Calculated properties

With r2SCAN+U, we obtain for monoclinic VHfO4 (P2/c) (element: O) a surface V_O formation energy of 4.13 eV.
Calculations on orthorhombic V2MgO5 (Cmcm) (element: O, u: V 3) with r2SCAN+U with 3 eV on V yield a surface V_O formation energy of 2.43 eV.
With r2SCAN+U, we obtain for monoclinic W4Gd2O15 (P21/c) a surface V_O formation energy of 3.96 eV.
Calculations on monoclinic BiSrO3 (element: O, face: (0 0 1)) with r2SCAN meta-GGA yield a surface V_O formation energy of 1.66 eV.
Calculations on o-MnLiO2 with r2SCAN+U yield a surface V_O formation energy of 4.01 eV.
With r2SCAN+U, we obtain for monoclinic V4Mg2O9 (Cc) a surface V_O formation energy of 3.82 eV.
With r2SCAN+U, we obtain for pyrophanite (TiMnO3) (R-3) a surface V_O formation energy of 5.59 eV.
Calculations on triclinic Mo2CrLiO8 (P-1) with r2SCAN+U yield a surface V_O formation energy of 3.73 eV.
With r2SCAN meta-GGA, we obtain for monoclinic TaCuO3 (C2/m) (element: O, face: (0 0 1)) a surface V_O formation energy of 5.10 eV.
With r2SCAN meta-GGA, we obtain for monoclinic ZnCs4O3 (P21/c) a surface V_O formation energy of 3.93 eV.
With r2SCAN meta-GGA, we obtain for monoclinic CsZn4B3O9 (P2/c) a surface V_O formation energy of 4.48 eV.
Calculations on hexagonal Mo3Mg2O8 (P63mc) with r2SCAN+U yield a surface V_O formation energy of 1.66 eV.